First-principles data

## β-Mo2N(001) surface reaction Mo(NH)Cl3(ad) + H(ad) → Mo(NH)Cl2(ad) + HCl(ad) (Mo/N termination)
r²SCAN+rVV10//rev-vdW-DF2 results
remark: this method puts whole depositions too far uphill; the program warned about an electronic state
reaction energy (each species adsorbed separately): 2.24 eV

## Ti-decorated Σ3 (112)[1-10] coherent twin boundary of bcc Mo, substitutional at Mo site, 2.74 solute atoms/nm²
PBEsol + Landauer transport results
remark: the same calculation in r2SCAN missed its lab check on pure metals' clean boundaries; the solute hardly binds there; the solute's site lies off the boundary plane; may not be converged
specific resistance added to the clean boundary's: 0.087 fΩ m²
specific resistance: 0.736 fΩ m²
mean electron reflection probability: 47.7 %
Landauer conductance per area: 0.6484 ×10¹⁵ S/m²

## the gas-phase reaction PCl → P + Cl
r²SCAN-D4//PBE0-D3(BJ) results
bond dissociation enthalpy at 298 K: 342.2 kJ/mol

## dissociative (e,2e) ionization of gas-phase Rh(PF3)4 to PF3⁺ and neutral Rh(PF3)3
r²SCAN-D4//ωB97X-D3(BJ) results
remark: not checked against measurements
thermochemical threshold energy at 0 K: 12.48 eV